First-principles data

Task: estimate the PBEsol ΔSCF on r2SCAN+rVV10 geometries result for an N atom (in C2H6N; bonded to 2 C, and to Si of the surface) of reacted Zr(NMe2)4 (split into C6H18FN3Zr (with F from the slab, with no bond to the surface) and C2H6N (on Si)) on β-Si3N4 (0001) covered by 6.0 F and 6.0 NH per square nanometre (0.67 nm⁻² coverage) (remark: its lab check passed, but had no case like this; other products may be lower).
Answer: N 1s binding energy (referenced to the vacuum level of the adsorbate-free surface, calibrated to one measured line) 403.90 eV and ΔBE(N 1s) vs. the substrate peak 1.10 eV

Task: estimate the r2SCAN ΔSCF on r2SCAN+rVV10 geometries result for an N atom (in C6H16HfN2; bonded to 2 C and Hf; one of 2 alike) of the adsorbed product of the step O-H* + O-Hf(NEtMe)3* → (O)2Hf(NEtMe)2* + HNEtMe (earlier: Hf(NEtMe)4 binds at O-H and loses NEtMe as HNEtMe) on amorphous HfO2 with 6.7 OH per nm² (coverage 0.84 per nm²) (remark: its lab check passed, but had no case like this; one small patch, and a learned potential made the glass; the product may have lower forms).
Answer: N 1s binding energy (referenced to the vacuum level of the adsorbate-free surface, calibrated to one measured line) 401.81 eV

Q: What does PBEsol ΔSCF on r2SCAN+rVV10 geometries give for an N atom (bonded to 2 C and Ta) of intact adsorbed Ta(NtBu)(NEt2)3 on clean Mo(110) (0.65 nm⁻² coverage) (remark: its lab check passed, but had no case like this)?
A: The N 1s core-level binding energy relative to EF (calibrated against one experimental peak) is 398.08 eV.

Q: What does PBEsol ΔSCF on r2SCAN+rVV10 geometries give for an N atom (in C4H12N2Ti; bonded to 2 C and Ti) of the adsorbed product of the step Ti(NMe2)3* → Ti(NMe2)2* + NMe2* (earlier: Ti(NMe2)4 dissociates at its bond to NMe2) on bare W(110) (coverage 0.88 per nm²) (remark: its lab check passed, but had no case like this; the product may have lower forms; the hole is probably overscreened in this small cell)?
A: The N 1s core-level binding energy relative to EF (calibrated against one experimental peak) is 397.93 eV.

Task: estimate the HSE06 ΔSCF on r2SCAN+rVV10 geometries result for an N atom (bonded to N and O) of intact adsorbed N2O on bare GaN(10-10) surface (1.01 nm⁻² coverage) (remark: its lab check passed, but had no case like this; less sure, as electrons probably drifted into a level that the hole pulls down).
Answer: N 1s binding energy (referenced to the vacuum level of the adsorbate-free surface, calibrated to one measured line) 405.60 eV and ΔBE(N 1s) vs. the substrate peak 3.81 eV